DFT results

Cl-doped Σ11 (113)[11̄0] symmetric tilt grain boundary in bcc W, one solute per 1.00 nm² of boundary area / RPBE (remark: only its sign in r2SCAN was checked against measurements) / Rice-Wang ΔW_sep per solute, most favorable free-surface site on either side of the fracture (< 0 embrittling) -4.69 eV
Mg solute at the Σ5(310)[001] STGB in fcc Ir, one solute per 0.94 nm² of boundary area / DFT-r2SCAN (remark: only its sign was checked against measurements) / Rice-Wang ΔW_sep per solute, most favorable free-surface site on either side of the fracture (< 0 embrittling) -0.94 eV / change in work of separation per unit area (solute at its most stable site on either fracture surface) -0.16 J/m^2
Cu at the Σ5 (001) twist grain boundary in fcc Al, one solute per 0.80 nm² of boundary area / DFT-r2SCAN (remark: only its sign was checked against measurements) / Rice-Wang ΔW_sep per solute, most favorable free-surface site on either side of the fracture (< 0 embrittling) 0.31 eV / change in work of separation per unit area (solute at its most stable site on either fracture surface) 0.06 J/m^2
Mg substituting for Ti at the coincidence interface of C54 TiSi₂(001) with Si-terminated 3C-SiC(111), 1 solute atom/0.59 nm², supercell matching 3:7 surface cells, rotation θ = 10.7°, ε(SiC) = 1.6%, 1%, with a < b < c / RPBE (remark: the same calculation in r2SCAN missed its lab check; an idealized interface, with no sites tried inside the SiC) / Rice-Wang embrittlement energy per solute atom, signed negative for embrittlers and positive for cohesion enhancers, solute ending up on the TiSi₂ fracture surface -1.07 eV
interstitial O at the coincidence interface of Si-terminated NiSi2(111) with O-terminated α-quartz SiO2(0001), areal solute density 1/0.88 nm⁻², commensurate 7:4 surface cells, θ = 19.1°, ε(SiO₂) = 2.4%, 2.4% / DFT-r2SCAN (remark: this method missed its lab check; an idealized interface, with no sites tried inside the SiO2; the partner has distorted; may depend strongly on the coverage; the conductor would break within itself first; the bare oxygen-rich face may have a lower form) / Rice-Wang embrittlement energy per solute atom, signed negative for embrittlers and positive for cohesion enhancers, solute ending up on the NiSi₂ fracture surface 0.99 eV / W_sep(segregated) − W_sep(clean) per unit area, solute on the NiSi₂ fracture surface 0.18 J/m^2
Ta segregated to the coincidence interface between Rh(111) and N-terminated wurtzite AlN(0001̄), areal solute density 1/0.75 nm⁻², commensurate 4:3 surface cells, θ = 30°, ε(AlN) = -0.1%, -0.1% / RPBE (remark: the same calculation in r2SCAN missed its lab check; an idealized interface, with no sites tried inside the AlN; includes a transfer of charge that parted faces wouldn't have) / Rice-Wang embrittlement energy per solute atom, signed negative for embrittlers and positive for cohesion enhancers, solute ending up on the AlN fracture surface -1.25 eV
Ta at the coincidence-site interface formed by Ru(0001) and WC-structure TaN(0001) with N termination, areal solute density 1/1.01 nm⁻², commensurate 16:13 surface cells, θ = 13.9°, ε(TaN) = 2.2%, 2.2% / DFT-PBEsol (remark: the same calculation in r2SCAN missed its lab check; an idealized interface, with no sites tried inside the TaN; the fracture surfaces are metastable) / change in ideal work of separation per segregant atom, Rice-Wang thermodynamic model, segregant on the Ru fracture surface (negative if embrittling) 1.41 eV
Cu at the coincidence interface of Rh(111) with N-terminated WC-type TaN(0001), one solute atom per 1.00 nm², matched at 16:13 surface cells, rotated by 13.9°, TaN strained by 1.5% and 1.5% / DFT-r2SCAN (remark: this method missed its lab check; an idealized interface, with no sites tried inside the TaN; the host has moments that may be an artifact; the fracture surfaces are metastable) / change in ideal work of separation per segregant atom, Rice-Wang thermodynamic model, segregant on the Rh fracture surface (negative if embrittling) 0.17 eV / work of separation with solute minus that without, per area (solute on the Rh side of the fracture) 0.03 J/m^2
C at the Σ5 (310)[001] symmetric tilt grain boundary in fcc Au, one solute atom per 0.54 nm² / DFT-PBEsol (remark: only its sign in r2SCAN was checked against measurements; may depend strongly on the coverage) / Rice-Wang ΔW_sep per solute, most favorable free-surface site on either side of the fracture (< 0 embrittling) -0.51 eV
interstitial O at the coincidence interface of IrAl(110) with O-terminated α-quartz SiO2(0001), areal solute density 1/1.27 nm⁻², commensurate 10:6 surface cells, θ = 0°, ε(SiO₂) = 1.4%, -0.6% / DFT-PBEsol (remark: the same calculation in r2SCAN missed its lab check; an idealized interface, with no sites tried inside the SiO2; the partner has distorted; may depend strongly on the coverage; the conductor would break within itself first; the fracture surfaces are metastable; the bare oxygen-rich face may have a lower form) / Rice-Wang embrittlement energy per solute atom, signed negative for embrittlers and positive for cohesion enhancers, solute ending up on the IrAl fracture surface -1.88 eV
sulfur substituted for silicon at the coincidence interface between silicon-terminated NiSi₂(111) and tantalum-terminated WC-structured TaN(0001), areal solute density 1/0.88 nm⁻², commensurate 7:12 surface cells, θ = 10.9°, ε(TaN) = -1%, -1% / DFT-r2SCAN (remark: this method missed its lab check; an idealized interface, with no sites tried inside the TaN; the host has moments that may be an artifact; the conductor would break within itself first) / Rice-Wang embrittlement energy per solute atom, signed negative for embrittlers and positive for cohesion enhancers, solute ending up on the TaN fracture surface -3.35 eV / W_sep(segregated) − W_sep(clean) per unit area, solute on the TaN fracture surface -0.61 J/m^2
interstitial F at the coincidence interface of Al-terminated θ-CuAl2(001) with Ta-terminated WC-type TaN(0001), one solute atom per 1.08 nm², matched at 3:15 surface cells, rotated by 15°, TaN strained by 0.1% and -3.7% / DFT-r2SCAN (remark: this method missed its lab check; an idealized interface, with no sites tried inside the TaN; the host has moments that may be an artifact; the conductor would break within itself first; the fracture surfaces are metastable) / Rice-Wang embrittlement energy per solute atom, signed negative for embrittlers and positive for cohesion enhancers, solute ending up on the CuAl₂ fracture surface -0.97 eV / W_sep(segregated) − W_sep(clean) per unit area, solute on the CuAl₂ fracture surface -0.14 J/m^2